{"formula": "LiV2O4", "sg": "Fd-3m", "case": "-4.5% uniaxial strain along [001]", "xc": "CHGNet 0.3.0 (machine-learned potential)", "energy relative to the unstrained cell [meV/atom]": 0.703, "uniaxial stress, positive in tension [GPa]": -1.022}
{"formula": "hcp ruthenium", "case": "+2% biaxial strain parallel to (0001)", "xc": "EAM (force field)", "energy relative to the unstrained cell [meV/atom]": 8.876, "mean in-plane stress, positive in tension [GPa]": 6.110}
{"formula": "SrPbHf2O6", "sg": "Pmm2", "case": "-3% biaxial strain in the (001) plane", "xc": "DFT-PBE", "remark": "doubtful", "energy relative to the unstrained cell [meV/atom]": 21.60}
{"formula": "ordered Cd0.2Mg0.8O", "sg": "I-4m2, no. 119", "case": "-0.8% biaxial strain parallel to (001)", "xc": "DFT-PBEsol", "energy relative to the unstrained cell [meV/atom]": 0.431, "mean in-plane stress, positive in tension [GPa]": -0.635}
{"formula": "ordered GeS0.5Se0.5", "case": "atomically thin sheet, isotropic in-plane strain of -2.4%", "xc": "PET-OMat-S (machine-learned potential)", "energy relative to the unstrained cell [meV/atom]": 7.679, "mean in-plane stress, positive in tension [N/m]": -1.313}
{"formula": "ordered Ta0.5Nb0.5P", "sg": "Imm2, no. 44", "case": "under +4.5% shear between [010] and [100]", "xc": "DFT-PBE", "energy relative to the unstrained cell [meV/atom]": 19.14, "shear stress [GPa]": 8.512}
{"formula": "TiSiN2O", "sg": "P21", "case": "+3% biaxial strain in the (001) plane", "xc": "DFT (LDA)", "energy relative to the unstrained cell [meV/atom]": 13.13, "mean in-plane stress, positive in tension [GPa]": 5.313}
{"formula": "Hg6Si2O7", "case": "sheet, +1.2% uniaxial strain along a shortest lattice vector", "xc": "PET-MAD-S 1.6 (machine-learned potential)", "energy relative to the unstrained cell [meV/atom]": 0.357, "uniaxial stress, positive in tension [N/m]": 0.251}
{"formula": "Ge2N2O", "sg": "Cmc21", "case": "-0.5% uniaxial strain along [001]", "xc": "MACE-MPA-0 (machine-learned potential)", "energy relative to the unstrained cell [meV/atom]": 0.209, "uniaxial stress, positive in tension [GPa]": -0.951}
{"formula": "HfSiO4", "sg": "F-43m", "case": "-3.6% uniaxial strain along [111], other dimensions held", "xc": "DFT-PBEsol", "energy relative to the unstrained cell [meV/atom]": 14.51, "uniaxial stress, positive in tension [GPa]": -5.341}
{"formula": "chalcopyrite cadmium germanium arsenide", "sg": "I-42d, no. 122", "case": "-0.75% biaxial strain parallel to (001)", "xc": "MACE-MPA-0 (machine-learned potential)", "energy relative to the unstrained cell [meV/atom]": 0.579, "mean in-plane stress, positive in tension [GPa]": -0.469}
{"formula": "LiNa2CuSe2", "sg": "P-6m2", "case": "+1% biaxial strain in the (0001) plane", "xc": "DFT-PBEsol", "energy relative to the unstrained cell [meV/atom]": 1.395, "mean in-plane stress, positive in tension [GPa]": 1.161}
{"formula": "BiSb3Se3Te3", "sg": "R3m, no. 160", "case": "+0.8% biaxial strain parallel to (001)", "xc": "PBE+D3(BJ)", "energy relative to the unstrained cell [meV/atom]": 0.898, "mean in-plane stress, positive in tension [GPa]": 0.607}
{"formula": "ordered PbS0.5Se0.5", "sg": "R-3m, no. 166", "case": "-1.2% biaxial strain parallel to (10-10)", "xc": "PET-OMAD-S (machine-learned potential)", "energy relative to the unstrained cell [meV/atom]": 1.538, "mean in-plane stress, positive in tension [GPa]": -0.771}
{"formula": "Cd3SSe2", "sg": "R3", "case": "+3% biaxial strain in the (0001) plane, other dimensions held", "xc": "DFT-r2SCAN", "remark": "doubtful", "energy relative to the unstrained cell [meV/atom]": 16.50}
{"formula": "Al2NP", "sg": "P3m1, no. 156", "case": "-0.75% biaxial strain parallel to (10-10)", "xc": "DFT-r2SCAN", "energy relative to the unstrained cell [meV/atom]": 1.392, "mean in-plane stress, positive in tension [GPa]": -1.987}